First-principles data

- Mn5Nb4Ta (P4/mmm, tetragonal): DFT-r2SCAN computed electronic band gap 0.00 eV
- BaNb2O8Ti (C2/m, monoclinic): DFT-HSE06 computed electronic band gap 4.54 eV
- Cu3AsSe2S2 (C2): DFT-HSE06 computed electronic band gap 0.25 eV
- MgO (R-3m): DFT-HSE06 computed electronic band gap 5.84 eV [experiment: MgO (Fm-3m): band gap = 7.7 eV (direct, optical)]
- CuF9Tl3Zn2 (C2/m, monoclinic): DFT-HSE06 computed electronic band gap 3.16 eV
- Li4Ge3SiO10 (P1): DFT-HSE06 computed electronic band gap 5.79 eV
- Ag3Cl6KNa2 (C2/m, monoclinic): DFT-HSE06 computed electronic band gap 3.94 eV
- B2Ba3O12Ti3 (P-62m, hexagonal): DFT-HSE06 computed electronic band gap 3.73 eV
- PbAt2 (P63mc): DFT-HSE06 computed electronic band gap 2.10 eV
- GeNbRh (P-6m2, hexagonal): DFT-HSE06 computed electronic band gap 0.00 eV
- Li15O48Ta16 (R3, rhombohedral): DFT-HSE06 computed electronic band gap 0.00 eV
- InKP2S7 (C2, monoclinic): DFT-HSE06 computed electronic band gap 3.20 eV